Relaxed structures from a DFT study of these cases:
- H in place of one Ti atom 0.4 Å below the Si/Ti-terminated TiSi(210) surface; axes b < c < a, H sits at the side of the vacancy
- H in place of one Ti atom 0.8 Å below the Si/Ti-terminated TiSi(210) surface; axes b < c < a, H sits at the side of the vacancy
- H in place of one Ti atom 3.1 Å below the Si/Ti-terminated TiSi(210) surface; axes b < c < a, H sits at the side of the vacancy
- H in place of one Ti atom 5.1 Å below the Si/Ti-terminated TiSi(210) surface; axes b < c < a, H sits at the side of the vacancy

They can include metastable forms, forms that only their symmetry keeps from distorting, and reference structures, such as a clean host or a free molecule. Many lattices were held, and may come from another functional. Learned potentials proposed many of the starting structures, and made any amorphous part.

A slab (1 H, 40 Si and 39 Ti atoms), relaxed in rev-vdW-DF2 with the first 24 atoms held:
80
Lattice="10.9641 0 0 -4.5495 8.8918 0 0 0 24" pbc="T T F"
Si 2.249 3.132 5.5
Si 7.063 4.437 5.5
Si -0.026 7.578 5.5
Si 4.788 8.883 5.5
Ti 0.701 1.08 5.642
Ti 4.493 4.382 5.642
Ti -1.574 5.526 5.642
Ti 2.218 8.828 5.642
Ti 3.853 1.25 6.136
Ti 8.75 2.393 6.136
Ti 1.578 5.696 6.136
Ti 6.475 6.839 6.136
Si 6.18 2.338 6.278
Si 0.03 3.644 6.278
Si 3.905 6.785 6.278
Si -2.245 8.089 6.278
Si -0.157 1.901 7.926
Si 4.657 3.206 7.926
Si -2.432 6.347 7.926
Si 2.382 7.652 7.926
Ti 2.087 3.151 8.068
Ti 6.984 4.295 8.068
Ti -0.188 7.597 8.068
Ti 4.709 8.741 8.068
Ti 1.443 0.03 8.572
Ti 6.354 1.151 8.571
Ti -0.83 4.478 8.576
Ti 4.074 5.597 8.575
Si 3.777 1.104 8.706
Si 8.594 2.407 8.697
Si 1.496 5.561 8.7
Si 6.316 6.854 8.698
Si 2.261 1.979 10.349
Si 8.411 0.678 10.367
Si 6.135 5.126 10.363
Si -0.011 6.435 10.372
Ti -0.313 1.926 10.495
Ti 4.583 3.071 10.492
Ti -2.587 6.373 10.494
Ti 2.309 7.517 10.496
Ti 7.756 3.245 10.969
Ti 1.686 4.383 10.978
Ti 5.474 7.687 10.975
Ti -0.599 8.841 11.01
Si 6.2 1.197 11.13
Si -0.879 4.335 11.14
Si 3.923 5.647 11.148
Si -3.16 8.775 11.14
Si -0.134 0.763 12.755
Si 3.754 3.884 12.761
Si -2.411 5.221 12.753
Si 1.422 8.358 12.756
Ti 2.173 1.849 12.916
Ti 8.242 0.706 12.963
Ti 5.975 5.157 12.951
Ti -0.099 6.296 12.974
Ti 5.371 2.041 13.393
Ti -0.715 3.168 13.42
Ti 3.045 6.476 13.442
Ti -2.989 7.608 13.432
Si 7.671 3.151 13.538
Si 1.543 4.369 13.542
Si 5.366 7.597 13.541
Si 3.804 0.022 13.737
Ti -0.176 0.627 15.254
Ti 3.652 3.943 15.265
Ti -2.415 5.112 15.255
Ti 1.416 8.319 15.257
Si 1.376 2.705 15.378
Si 6.263 3.917 15.421
Si -0.923 7.223 15.462
Si 3.959 8.368 15.461
Ti 7.95 1.917 15.696
Ti 0.703 5.291 15.691
Ti 5.625 6.322 15.671
Si 5.295 1.793 15.965
Si -0.847 3.187 16.092
Si 3.011 6.28 16.121
Si -3.196 7.559 16.065
H 3.993 2.444 16.593

A slab (1 H, 40 Si and 39 Ti atoms), relaxed in rev-vdW-DF2 with the first 24 atoms held:
80
Lattice="10.9641 0 0 -4.5495 8.8918 0 0 0 24" pbc="T T F"
Si 2.249 3.132 5.5
Si 7.063 4.437 5.5
Si -0.026 7.578 5.5
Si 4.788 8.883 5.5
Ti 0.701 1.08 5.642
Ti 4.493 4.382 5.642
Ti -1.574 5.526 5.642
Ti 2.218 8.828 5.642
Ti 3.853 1.25 6.136
Ti 8.75 2.393 6.136
Ti 1.578 5.696 6.136
Ti 6.475 6.839 6.136
Si 6.18 2.338 6.278
Si 0.03 3.644 6.278
Si 3.905 6.785 6.278
Si -2.245 8.089 6.278
Si -0.157 1.901 7.926
Si 4.657 3.206 7.926
Si -2.432 6.347 7.926
Si 2.382 7.652 7.926
Ti 2.087 3.151 8.068
Ti 6.984 4.295 8.068
Ti -0.188 7.597 8.068
Ti 4.709 8.741 8.068
Ti 1.443 0.031 8.576
Ti 6.353 1.149 8.571
Ti -0.831 4.479 8.577
Ti 4.074 5.598 8.577
Si 3.775 1.106 8.71
Si 8.591 2.409 8.693
Si 1.496 5.56 8.701
Si 6.316 6.853 8.695
Si 8.407 0.68 10.359
Si 2.263 1.977 10.368
Si 6.133 5.125 10.364
Si -0.01 6.434 10.373
Ti -0.311 1.935 10.477
Ti 4.581 3.069 10.496
Ti -2.588 6.372 10.492
Ti 2.315 7.514 10.493
Ti 7.757 3.249 10.964
Ti 1.683 4.385 10.982
Ti 5.467 7.68 10.965
Ti -0.599 8.837 11.015
Si 6.196 1.199 11.133
Si -0.881 4.336 11.143
Si -3.165 8.772 11.147
Si 3.922 5.636 11.151
Si -0.202 0.779 12.7
Si 3.746 3.866 12.766
Si -2.411 5.237 12.755
Si 1.451 8.339 12.754
Ti 8.223 0.711 12.954
Ti 2.143 1.805 12.969
Ti 5.971 5.151 12.958
Ti -0.089 6.291 12.974
Ti 5.384 2.036 13.416
Ti -0.707 3.166 13.427
Ti 3.06 6.457 13.448
Si 7.675 3.165 13.529
Si 5.379 7.599 13.535
Ti -2.983 7.651 13.459
Si 1.545 4.363 13.552
Si -0.682 8.884 13.709
H 1.679 0.442 14.378
Ti -0.111 0.629 15.215
Ti 3.665 3.966 15.27
Ti -2.413 5.106 15.255
Ti 1.42 8.376 15.269
Si 1.382 2.75 15.442
Si 6.259 3.902 15.446
Si 3.976 8.377 15.442
Si -0.923 7.234 15.473
Ti 7.915 1.914 15.672
Ti 0.691 5.303 15.698
Ti 5.623 6.323 15.669
Si 5.199 1.867 16.012
Si -0.858 3.173 16.096
Si 3.002 6.307 16.124
Si -3.19 7.526 16.117

A slab (1 H, 40 Si and 39 Ti atoms), relaxed in rev-vdW-DF2 with the first 24 atoms held:
80
Lattice="10.9641 0 0 -4.5495 8.8918 0 0 0 24" pbc="T T F"
Si 2.249 3.132 5.5
Si 7.063 4.437 5.5
Si -0.026 7.578 5.5
Si 4.788 8.883 5.5
Ti 0.701 1.08 5.642
Ti 4.493 4.382 5.642
Ti -1.574 5.526 5.642
Ti 2.218 8.828 5.642
Ti 3.853 1.25 6.136
Ti 8.75 2.393 6.136
Ti 1.578 5.696 6.136
Ti 6.475 6.839 6.136
Si 6.18 2.338 6.278
Si 0.03 3.644 6.278
Si 3.905 6.785 6.278
Si -2.245 8.089 6.278
Si -0.157 1.901 7.926
Si 4.657 3.206 7.926
Si -2.432 6.347 7.926
Si 2.382 7.652 7.926
Ti 2.087 3.151 8.068
Ti 6.984 4.295 8.068
Ti -0.188 7.597 8.068
Ti 4.709 8.741 8.068
Ti 1.444 0.03 8.576
Ti 6.353 1.152 8.567
Ti -0.832 4.477 8.572
Ti 4.077 5.6 8.576
Si 3.772 1.116 8.696
Si 8.594 2.409 8.7
Si 1.497 5.554 8.699
Si 6.317 6.853 8.699
Si 8.415 0.677 10.363
Si 2.269 1.983 10.368
Si 6.136 5.121 10.359
Si -0.007 6.425 10.364
Ti -0.306 1.924 10.493
Ti 4.577 3.077 10.513
Ti -2.585 6.368 10.491
Ti 2.328 7.497 10.496
Ti 7.755 3.246 10.979
Ti 1.682 4.386 10.976
Ti 5.474 7.682 10.979
Ti -0.59 8.838 10.968
Si 6.203 1.202 11.126
Si -0.88 4.325 11.135
Si -3.158 8.772 11.138
Si 3.932 5.604 11.165
Si 1.472 8.337 12.73
Si -0.129 0.775 12.752
Si -2.392 5.225 12.76
Ti 2.214 1.826 12.941
Si 3.79 3.917 12.922
Ti 5.998 5.186 12.939
Ti -0.065 6.269 12.949
Ti 8.245 0.726 12.954
Ti 5.375 1.981 13.423
Ti -0.703 3.177 13.433
Ti 3.069 6.496 13.426
Ti -3.003 7.609 13.44
Si 7.664 3.163 13.546
Si 5.373 7.607 13.542
Si -0.73 8.799 13.532
Si 1.584 4.383 13.575
Ti 1.352 8.337 15.23
Ti -0.179 0.646 15.255
Si 6.155 3.915 15.305
Ti -2.431 5.075 15.269
Si 1.363 2.78 15.392
Si -0.938 7.178 15.43
Si 3.928 8.408 15.431
Ti 3.001 0.833 15.693
Ti 7.915 1.957 15.725
Ti 0.704 5.317 15.701
Ti 5.653 6.407 15.7
Si 5.379 1.752 16.082
Si -0.867 3.193 16.094
Si 3.058 6.301 16.069
Si -3.162 7.674 16.126
H 3.96 2.253 16.668

A slab (1 H, 40 Si and 39 Ti atoms), relaxed in rev-vdW-DF2 with the first 24 atoms held:
80
Lattice="10.9641 0 0 -4.5495 8.8918 0 0 0 24" pbc="T T F"
Si 2.249 3.132 5.5
Si 7.063 4.437 5.5
Si -0.026 7.578 5.5
Si 4.788 8.883 5.5
Ti 0.701 1.08 5.642
Ti 4.493 4.382 5.642
Ti -1.574 5.526 5.642
Ti 2.218 8.828 5.642
Ti 3.853 1.25 6.136
Ti 8.75 2.393 6.136
Ti 1.578 5.696 6.136
Ti 6.475 6.839 6.136
Si 6.18 2.338 6.278
Si 0.03 3.644 6.278
Si 3.905 6.785 6.278
Si -2.245 8.089 6.278
Si -0.157 1.901 7.926
Si 4.657 3.206 7.926
Si -2.432 6.347 7.926
Si 2.382 7.652 7.926
Ti 2.087 3.151 8.068
Ti 6.984 4.295 8.068
Ti -0.188 7.597 8.068
Ti 4.709 8.741 8.068
Ti 1.443 0.029 8.578
Ti 6.351 1.152 8.572
Ti -0.834 4.476 8.573
Ti 4.078 5.599 8.567
Si 3.77 1.116 8.696
Si 8.592 2.407 8.699
Si 1.496 5.553 8.698
Si 6.317 6.853 8.698
Si 8.409 0.678 10.364
Si 2.266 1.98 10.37
Si 6.134 5.122 10.359
Si -0.01 6.421 10.366
Ti -0.312 1.921 10.495
Ti 4.573 3.077 10.506
Ti -2.586 6.367 10.492
Ti 2.32 7.504 10.49
Ti 7.747 3.245 10.976
Ti 1.678 4.382 10.976
Ti 5.474 7.685 10.979
Ti -0.591 8.837 10.966
Si 6.195 1.206 11.139
Si -0.887 4.319 11.137
Si 3.925 5.627 11.142
Si -3.159 8.771 11.142
Si 1.48 8.322 12.728
Si -0.124 0.777 12.761
Si 3.77 3.951 12.843
Si -2.401 5.216 12.761
Ti 5.986 5.177 12.945
Ti -0.062 6.243 12.95
Ti 8.242 0.718 12.957
Ti 2.247 1.816 12.964
Ti -0.715 3.171 13.441
Ti 3.066 6.48 13.432
Ti -3.009 7.604 13.445
Ti 5.318 1.973 13.457
Si 7.64 3.155 13.539
Si 5.368 7.602 13.541
Si -0.716 8.714 13.518
Si 1.577 4.364 13.581
H 3.499 2.174 14.352
Ti 1.36 8.345 15.227
Ti -0.191 0.636 15.264
Si 6.141 3.89 15.333
Ti -2.449 5.071 15.272
Si 1.311 2.774 15.43
Si 3.925 8.393 15.434
Si -0.939 7.164 15.452
Ti 3.002 0.853 15.633
Ti 7.892 1.925 15.697
Ti 0.699 5.294 15.713
Ti 5.647 6.403 15.701
Si 5.356 1.782 16.139
Si -0.908 3.19 16.11
Si 3.046 6.298 16.075
Si -3.167 7.665 16.119

A slab (1 H, 40 Si and 39 Ti atoms), relaxed in rev-vdW-DF2 with the first 24 atoms held:
80
Lattice="10.9641 0 0 -4.5495 8.8918 0 0 0 24" pbc="T T F"
Si 2.249 3.132 5.5
Si 7.063 4.437 5.5
Si -0.026 7.578 5.5
Si 4.788 8.883 5.5
Ti 0.701 1.08 5.642
Ti 4.493 4.382 5.642
Ti -1.574 5.526 5.642
Ti 2.218 8.828 5.642
Ti 3.853 1.25 6.136
Ti 8.75 2.393 6.136
Ti 1.578 5.696 6.136
Ti 6.475 6.839 6.136
Si 6.18 2.338 6.278
Si 0.03 3.644 6.278
Si 3.905 6.785 6.278
Si -2.245 8.089 6.278
Si -0.157 1.901 7.926
Si 4.657 3.206 7.926
Si -2.432 6.347 7.926
Si 2.382 7.652 7.926
Ti 2.087 3.151 8.068
Ti 6.984 4.295 8.068
Ti -0.188 7.597 8.068
Ti 4.709 8.741 8.068
Ti 1.443 0.035 8.579
Ti 6.348 1.147 8.573
Ti -0.832 4.472 8.583
Ti 4.079 5.6 8.579
Si 3.771 1.113 8.693
Si 8.595 2.383 8.7
Si 1.498 5.562 8.701
Si 6.32 6.856 8.694
Si 2.276 1.979 10.369
Si 6.127 5.133 10.362
Si -0.004 6.425 10.372
Si 8.434 0.714 10.465
Ti -0.294 1.933 10.474
Ti 4.586 3.068 10.484
Ti -2.583 6.363 10.497
Ti 2.306 7.524 10.488
Ti 7.754 3.28 10.94
Ti 1.692 4.393 10.982
Ti 5.497 7.684 10.961
Ti -0.563 8.84 10.964
Si 3.916 5.663 11.15
Si -3.136 8.777 11.146
Si 6.227 1.228 11.159
Si -0.873 4.324 11.159
Si -0.187 0.747 12.693
Si 3.762 3.888 12.749
Si -2.4 5.233 12.767
Si 1.627 8.417 12.81
Ti 2.215 1.803 12.962
Ti 5.985 5.186 12.957
Ti -0.054 6.279 12.959
Ti 5.346 2.026 13.447
Ti -2.989 7.618 13.449
Ti -0.726 3.15 13.496
Si 7.635 3.164 13.494
Si 1.553 4.334 13.55
Ti 3.07 6.414 13.473
Si 5.343 7.624 13.521
Si -0.671 8.779 13.53
H 9.374 1.583 14.314
Ti -0.192 0.675 15.246
Ti 3.645 3.922 15.262
Ti -2.451 5.098 15.271
Ti 1.35 8.358 15.292
Si 6.232 3.937 15.443
Si -0.932 7.182 15.43
Si 1.345 2.739 15.461
Si 3.931 8.335 15.492
Ti 7.976 1.94 15.607
Ti 2.999 0.843 15.675
Ti 0.716 5.295 15.701
Ti 5.648 6.384 15.665
Si 5.313 1.844 16.098
Si -3.167 7.667 16.101
Si -0.879 3.262 16.202
Si 3.02 6.267 16.152

A slab (1 H, 40 Si and 39 Ti atoms), relaxed in rev-vdW-DF2 with the first 24 atoms held:
80
Lattice="10.9641 0 0 -4.5495 8.8918 0 0 0 24" pbc="T T F"
Si 2.249 3.132 5.5
Si 7.063 4.437 5.5
Si -0.026 7.578 5.5
Si 4.788 8.883 5.5
Ti 0.701 1.08 5.642
Ti 4.493 4.382 5.642
Ti -1.574 5.526 5.642
Ti 2.218 8.828 5.642
Ti 3.853 1.25 6.136
Ti 8.75 2.393 6.136
Ti 1.578 5.696 6.136
Ti 6.475 6.839 6.136
Si 6.18 2.338 6.278
Si 0.03 3.644 6.278
Si 3.905 6.785 6.278
Si -2.245 8.089 6.278
Si -0.157 1.901 7.926
Si 4.657 3.206 7.926
Si -2.432 6.347 7.926
Si 2.382 7.652 7.926
Ti 2.087 3.151 8.068
Ti 6.984 4.295 8.068
Ti -0.188 7.597 8.068
Ti 4.709 8.741 8.068
Ti 1.442 0.032 8.585
Ti 6.345 1.146 8.573
Ti -0.835 4.472 8.58
Ti 4.079 5.597 8.578
Si 3.768 1.112 8.69
Si 8.593 2.382 8.702
Si 1.497 5.558 8.695
Si 6.319 6.857 8.694
Si 2.275 1.978 10.372
Si 6.134 5.131 10.363
Si -0.006 6.428 10.366
Si 8.439 0.711 10.468
Ti -0.294 1.938 10.478
Ti 4.59 3.063 10.482
Ti -2.584 6.383 10.497
Ti 2.318 7.512 10.471
Ti 7.756 3.277 10.949
Ti 1.7 4.392 10.976
Ti 5.498 7.685 10.966
Ti -0.577 8.839 10.961
Si -0.874 4.331 11.144
Si 6.228 1.218 11.164
Si 3.927 5.656 11.151
Si -3.163 8.799 11.168
Si -0.264 0.794 12.74
Si 1.577 8.344 12.747
Si 3.781 3.871 12.754
Si -2.4 5.245 12.765
Ti 2.204 1.806 12.967
Ti 5.999 5.174 12.958
Ti -0.059 6.265 12.958
Ti 5.389 2.001 13.485
Ti -0.685 3.21 13.462
Si 7.693 3.156 13.507
Si 1.579 4.346 13.546
Ti 3.084 6.415 13.459
Ti -3 7.625 13.453
Si 5.35 7.624 13.522
Si -0.68 8.785 13.525
H 6.75 0.992 14.407
Ti 1.38 8.413 15.249
Ti -0.14 0.646 15.276
Ti 3.64 3.932 15.269
Ti -2.44 5.093 15.271
Si 6.232 3.93 15.424
Si -0.915 7.182 15.417
Si 1.356 2.737 15.453
Si 3.977 8.343 15.493
Ti 7.893 1.909 15.637
Ti 3.003 0.839 15.674
Ti 0.715 5.272 15.699
Ti 5.658 6.373 15.656
Si -0.902 3.183 16.109
Si 3.008 6.293 16.132
Si -3.152 7.646 16.109
Si 5.26 1.902 16.209

A slab (1 H, 40 Si and 39 Ti atoms), relaxed in rev-vdW-DF2 with the first 24 atoms held:
80
Lattice="10.9641 0 0 -4.5495 8.8918 0 0 0 24" pbc="T T F"
Si 2.249 3.132 5.5
Si 7.063 4.437 5.5
Si -0.026 7.578 5.5
Si 4.788 8.883 5.5
Ti 0.701 1.08 5.642
Ti 4.493 4.382 5.642
Ti -1.574 5.526 5.642
Ti 2.218 8.828 5.642
Ti 3.853 1.25 6.136
Ti 8.75 2.393 6.136
Ti 1.578 5.696 6.136
Ti 6.475 6.839 6.136
Si 6.18 2.338 6.278
Si 0.03 3.644 6.278
Si 3.905 6.785 6.278
Si -2.245 8.089 6.278
Si -0.157 1.901 7.926
Si 4.657 3.206 7.926
Si -2.432 6.347 7.926
Si 2.382 7.652 7.926
Ti 2.087 3.151 8.068
Ti 6.984 4.295 8.068
Ti -0.188 7.597 8.068
Ti 4.709 8.741 8.068
Ti 1.469 0.051 8.561
Ti 6.365 1.155 8.57
Ti -0.831 4.474 8.576
Ti 4.084 5.595 8.568
Si 3.792 1.12 8.697
Si 8.594 2.392 8.721
Si 1.5 5.561 8.694
Si 6.331 6.908 8.8
Si 6.147 5.108 10.347
Si 8.512 0.593 10.406
Si 2.293 1.984 10.371
Si -0.011 6.435 10.361
Ti -0.282 1.962 10.483
Ti 4.606 3.071 10.486
Ti -2.586 6.366 10.535
Ti 2.287 7.524 10.474
Ti 7.777 3.255 10.975
Ti 1.732 4.407 10.968
Ti -0.565 8.855 10.97
Si 6.249 1.21 11.126
Si -0.84 4.331 11.141
Si -3.21 8.803 11.09
Si 4.025 5.78 11.159
H 6.963 6.727 11.979
Si -0.131 0.777 12.719
Si 3.784 3.935 12.725
Si 1.506 8.347 12.749
Si -2.32 5.18 12.784
Ti 6.042 5.192 12.933
Ti -0.04 6.286 12.949
Ti 8.254 0.751 12.978
Ti 2.228 1.838 12.971
Ti 5.37 2.028 13.417
Ti -0.68 3.155 13.442
Ti -2.983 7.582 13.386
Si 1.584 4.366 13.536
Ti 3.09 6.471 13.453
Si 5.334 7.644 13.487
Si -0.704 8.812 13.526
Si 7.676 3.165 13.551
Ti 3.662 3.956 15.245
Ti -0.147 0.676 15.253
Ti -2.431 5.114 15.269
Ti 1.378 8.391 15.258
Si 1.376 2.768 15.445
Si 6.238 3.951 15.426
Si -0.906 7.205 15.438
Si 3.971 8.394 15.438
Ti 3.005 0.862 15.668
Ti 7.936 1.933 15.693
Ti 0.737 5.311 15.688
Ti 5.66 6.392 15.658
Si 5.302 1.867 16.092
Si -0.868 3.219 16.105
Si 3.035 6.31 16.115
Si -3.152 7.669 16.069

A slab (1 H, 40 Si and 39 Ti atoms), relaxed in rev-vdW-DF2 with the first 24 atoms held:
80
Lattice="10.9641 0 0 -4.5495 8.8918 0 0 0 24" pbc="T T F"
Si 2.249 3.132 5.5
Si 7.063 4.437 5.5
Si -0.026 7.578 5.5
Si 4.788 8.883 5.5
Ti 0.701 1.08 5.642
Ti 4.493 4.382 5.642
Ti -1.574 5.526 5.642
Ti 2.218 8.828 5.642
Ti 3.853 1.25 6.136
Ti 8.75 2.393 6.136
Ti 1.578 5.696 6.136
Ti 6.475 6.839 6.136
Si 6.18 2.338 6.278
Si 0.03 3.644 6.278
Si 3.905 6.785 6.278
Si -2.245 8.089 6.278
Si -0.157 1.901 7.926
Si 4.657 3.206 7.926
Si -2.432 6.347 7.926
Si 2.382 7.652 7.926
Ti 2.087 3.151 8.068
Ti 6.984 4.295 8.068
Ti -0.188 7.597 8.068
Ti 4.709 8.741 8.068
Ti 1.475 0.055 8.562
Ti 6.377 1.154 8.572
Ti -0.817 4.486 8.583
Ti 4.104 5.636 8.604
Si 3.801 1.12 8.7
Si 8.601 2.412 8.712
Si 1.522 5.557 8.698
Si 6.379 6.904 8.787
H 4.227 7.35 9.525
Si 8.505 0.675 10.409
Si 2.299 1.955 10.379
Si 6.177 5.159 10.388
Si 0.04 6.441 10.371
Ti -0.27 1.97 10.486
Ti 4.619 3.074 10.488
Ti -2.523 6.368 10.486
Ti 2.381 7.518 10.462
Ti 7.772 3.264 10.967
Ti 1.737 4.386 10.974
Ti -0.563 8.851 10.972
Si 6.248 1.207 11.128
Si -3.242 8.744 11.097
Si -0.846 4.344 11.15
Si 4.031 5.692 11.21
Si -0.124 0.786 12.725
Si 1.529 8.328 12.739
Si 3.783 3.877 12.751
Si -2.372 5.242 12.76
Ti 8.27 0.741 12.965
Ti 2.231 1.811 12.978
Ti 6.01 5.129 12.98
Ti -0.028 6.274 12.958
Ti 5.398 2.012 13.429
Ti -0.674 3.17 13.444
Ti -2.955 7.626 13.438
Si 5.378 7.603 13.412
Si 7.697 3.167 13.541
Si 1.595 4.352 13.546
Ti 3.107 6.45 13.459
Si -0.674 8.802 13.531
Ti -0.123 0.654 15.249
Ti 3.677 3.938 15.264
Ti -2.406 5.098 15.265
Ti 1.4 8.374 15.253
Si 6.263 3.932 15.448
Si -0.889 7.189 15.438
Si 3.998 8.369 15.397
Si 1.389 2.749 15.454
Ti 5.678 6.381 15.633
Ti 3.023 0.844 15.678
Ti 7.958 1.91 15.677
Ti 0.753 5.295 15.7
Si 5.327 1.847 16.101
Si -0.853 3.202 16.108
Si 3.054 6.3 16.117
Si -3.134 7.652 16.092
